Q: What does PBEsol give for the point defect B_N (site 1 of 5) in ordered Hf0.75Ti0.25N (C2/m) (sublattice concentration 1/24)?
A: The substitution energy is 2.39 eV.

Q: What does HSE06 give for a RbAgS3(001) slab (C2/c) (14.0 Å thick film)?
A: The ionization potential is 5.09 eV.

Q: What does r2SCAN give for a Ru4RhAl5(110) slab (P4/m) (9.4 Å thick film)?
A: The density of states within about 0.2 eV of the Fermi level is 0.773 states/eV per atom.

Q: What does r2SCAN give for a film, in (100) orientation, of KNa2VSe4 (roughly 11 angstroms thick, using the ordered phase's crystallographic axes)?
A: The calculated smallest direct gap is 1.213 eV.